With rev-vdW-DF2, we obtain for loss of one F atom from adsorbed SiHF2 to the surface, forming SiHF* and F*, on Si-terminated Mo5Si3(110) a Si-F distance in the transition state (breaking bond) of 2.07 Å, a magnitude of the transition state's imaginary frequency (rigid slab) of 76 cm-1, a net Bader charge on the adsorbate in the transition state of -0.63 e and a zero-point correction to the forward barrier of -0.03 eV.

Calculations on SiF3(a) → SiF2(a) + F(a) on the Pt(111) facet with rev-vdW-DF2 yield a Si-F distance in the transition state (breaking bond) of 2.64 Å, a magnitude of the transition state's imaginary frequency (rigid slab) of 118 cm-1, a net Bader charge on the adsorbate in the transition state of 0.24 e and a zero-point correction to the forward barrier of -0.05 eV.

Calculations on SiF3N(CH3)2(ads) → SiF2N(CH3)2(ads) + F(ads) on CoSi2(110) with mixed Co/Si termination with rev-vdW-DF2 (remark: the saddle is mainly another motion than the bond's breaking) yield a Si-F distance in the transition state (breaking bond) of 1.73 Å, a magnitude of the transition state's imaginary frequency (rigid slab) of 44 cm-1, a net Bader charge on the adsorbate in the transition state of -0.33 e and a zero-point correction to the forward barrier of -0.03 eV.